Crystal; Symmetry; Case; Method; Remark; Result
C5Mo2Si3; Cm, #8; -; GAM; -; mean density of states in a window of roughly ±0.4 eV centred on EF 0.314 states/eV per atom
InGaAl5P7; R3m; neutral P-on-Al antisite (site 3 of 5), 42-atom cell, from the pure elements; GGA-PBEsol; -; formation enthalpy 2.8 eV
N3WY; R3c, #161; V_Y⁰ center, cell size N_atoms = 40; r2SCAN meta-GGA; -; "total magnetization of the cell 3 μ_B; largest on-site spin moment 0.418 μ_B"
HfO6SiSn2; R3, #146; Sn_i⁰ center, cell size N_atoms = 40; HSE06 hybrid DFT; -; "calculated largest eigenvalue gap in the neighborhood of the Fermi level 1.298 eV; calculated E_gap (HOMO-LUMO) 0.513 eV; largest on-site spin moment 0.222 μ_B"
HgBi2; P-3m1; (10-11) surface, 9.4 Å film; HSE06 hybrid DFT; -; E_vac − EF 4.0 eV
InLaSe3Zn; P21/m, #11; -; MACE-MPA-0 (machine-learned potential); -; Debye temperature (elastic) 179.8 K
C2Hf4Si; P21/m, #11; -; r2SCAN meta-GGA; -; mean density of states in a window of roughly ±0.4 eV centred on EF 0.365 states/eV per atom
AsBa2Pt6Si (11-20); R-3m, #166; 10.0 Å thick film; GGA-PBEsol; -; specific surface energy 1.0 J/m2
AgAl3Co; P3m1, #156; -; r2SCAN meta-GGA; -; mean density of states in a window of roughly ±0.4 eV centred on EF 0.296 states/eV per atom
Ni3Se4Te2 (110); C2/m, #12; 7.2 Å thick film; HSE06 hybrid DFT; doubtful: it includes the strain energy of another functional's geometry; specific surface energy 0.7 J/m2
AgGeInO4 (100); I-4, #82; 8.1 Å thick film; HSE06 hybrid DFT; -; calculated minimum direct band gap 2.403 eV
Al2As5BGa2; Cm, #8; -; DFT-LDA; -; "calculated largest eigenvalue gap in the neighborhood of the Fermi level 0.770 eV; calculated E_gap (HOMO-LUMO) 0.770 eV"
YPtPdIn; -; (110) film, about 12 Å thick, with Al for the outermost In; GGA-PBEsol; doubtful; mean density of states in a window of roughly ±0.2 eV centred on EF 0.589 states/eV per atom
Ga2Al2P3As; P3m1; (11-20) surface, 5.8 Å film; DFT-LDA; -; IP 5.8 eV
NiRu3Sc2; R-3m, #166; Zr_Sc center, 1 of 8 replaced; r2SCAN+rVV10; -; substitutional energy 0.1 eV
RhSnZn (110); F-43m, #216; 8.6 Å thick film; r2SCAN meta-GGA; -; specific surface energy 1.1 J/m2
Sc2NiAl; P4/mmm; (110) surface, 9.1 Å film; SevenNet-0 (machine-learned potential); -; specific surface energy 1.2 J/m2
perovskite HfS3Sr; -; K_Sr center, 1 of 8 replaced; SCAN+rVV10; doubtful: it includes the strain energy of another functional's geometry; substitutional energy 3.7 eV
As2CaCu2Sr; P-3m1, #164; Te_As center, 1 of 8 replaced; SevenNet-0 (machine-learned potential); -; substitutional energy -0.2 eV
GaInTe3 (010); Cc, #9; 6.4 Å thick film; HSE06 hybrid DFT; -; calculated minimum direct band gap 1.416 eV
Ba2Zn4In3Sn; P-4m2; Li substituting for Zn (site 2 of 3), 1 in 16; r2SCAN meta-GGA; -; "a 4.734 Å; unit cell dimension c 11.45 Å; average distance from the dopant site to its 4 nearest neighbors 2.829 Å; lattice volume change on a per-atom basis 0.553 %"
HfTi3Al2C2; P3m1; Zr substituting for Ti (site 3 of 3), 1 in 12; HSE06 hybrid DFT; -; mean density of states in a window of roughly ±0.4 eV centred on EF 0.262 states/eV per atom
CrPd9Ta2; P4/mmm, #123; V_Pd⁰ center (site 2 of 4), 24 atoms per supercell, pure elements as reference; PET-OMat-S (machine-learned potential); -; formation enthalpy 2.4 eV
HfMgPtZn (110); F-43m, #216; 4.5 Å thick film; GGA-PBEsol; -; mean density of states in a window of roughly ±0.2 eV centred on EF 0.801 states/eV per atom